DFT results

the study of a defect (r²SCAN, against HSE06's band edges) run on HgBe7Te8 in P1, interstitial H finished: energy of formation of the defect with the Fermi energy at the gap centre, in the growth limit that favours it = 1.54 eV
r²SCAN run on RbBa2ReO6 in #14 finished: volume = 16.6 Å³ per atom
r²SCAN run on Pt4SnSb3 in #194 finished: density = 12.65 g/cm3, energy above the convex hull of competing phases = 10 meV/atom, crystal binding energy relative to isolated atoms = 4.65 eV atom⁻¹, DOS(EF) = 0.41 per eV per atom
r²SCAN+U+rVV10 run on CuGa3O5 in P21/m finished: volume = 10.7 Å³ per atom
HSE06 run on Ac2MoO6 in I41/acd finished: calculated band gap Eg = 3.93 eV
r²SCAN run on TiAs2 in I4/mcm finished: density = 6.41 g/cm3, energy above the convex hull of competing phases = 53 meV/atom, crystal binding energy relative to isolated atoms = 4.13 eV atom⁻¹, DOS(EF) = 0.17 per eV per atom
the Wannier-Mott model (on r²SCAN's masses and permittivity) run on RhSn12Ge2TaO32 in #69 (remark: by the Wannier-Mott model) finished: calculated exciton binding energy included in the optical gap = 0.18 eV
r²SCAN run on bixbyite In2O3(111) surface in #206 finished: VBM depth below vacuum = 6.44 eV; vs measured: In2O3 (Ia-3): ionisation energy = 8.15 eV
r²SCAN run on LaY3Hf2Ta2N10 in #1 finished: B0 = 149 GPa
HSE06 run on RbKSnO3 in #15 finished: calculated smallest valence-to-conduction band separation at the same k-point = 3.84 eV, calculated band gap in the presence of spin-orbit coupling = 3.84 eV
GGA-PBEsol run on Tl2Ru2O7 pyrochlore (remark: the magnetic order is undecided) finished: maximum magnetic moment on an individual atom = 0.63 Bohr magnetons, μ0M = 0.00 T, absolute spin polarisation at the Fermi level = 0.00 %, E(lowest non-FM order) − E(FM) = -3 meV per magnetic atom
r²SCAN+rVV10 run on MgIn2Se4 in Fd-3m, (100) surface finished: surface energy per unit area = 0.51 J m-2
r²SCAN run on Ti10O19 in #12 (remark: the magnetic order is undecided) finished: maximum magnetic moment on an individual atom = 0.08 Bohr magnetons, μ0M = 0.01 T, absolute spin polarisation at the Fermi level = 30 %, E(lowest non-FM order) − E(FM) = 1 meV per magnetic atom
r²SCAN+rVV10 run on CO2 in #167 finished: B0 = 11 GPa; vs measured: CO2 (Pa-3): bulk modulus = 6.35 GPa (150 K, adiabatic)
SCAN run on Na8OS3 in I4/mmm finished: density = 2.03 g/cm3
r²SCAN+rVV10 run on GeSi3 in R-3m, (01-15) surface finished: WF = 4.86 eV